Simulation summary

| compound | space group | case | method | result |
|---|---|---|---|---|
| tetragonal ScRh₂NiB | P4/mmm, No. 123 | ε_biax = -1.5% in the (110) plane | MACE-MPA-0 (machine-learned potential) | E(ε) − E(0) 4.859 meV/atom; avg. in-plane stress (+ = tension) -3.937 GPa |
| rhombohedral YGaCO | R-3m, No. 166 | under uniaxial strain of -1.5% in the [1-100] direction | CHGNet 0.3.0 (machine-learned potential) | E(ε) − E(0) 1.240 meV/atom; stress along the uniaxial loading direction (positive for tension) -2.028 GPa |
| rock-salt BaO | - | (110) biaxial strain, ε∥ = +1%, ε⊥ = 0 | r2SCAN | E(ε) − E(0) 1.897 meV/atom; avg. in-plane stress (+ = tension) 1.681 GPa |
| trigonal Mg₂Al₂S₃Te₂ | P-3m1, No. 164 | ε_biax = -0.8% in the (0001) plane | r²SCAN+D3(BJ) | E(ε) − E(0) 1.154 meV/atom; avg. in-plane stress (+ = tension) -0.986 GPa |